- AcNpO₄ (R-3m): r2SCAN+U density 9.96 g/cm³, energy above competing phases 41 meV/atom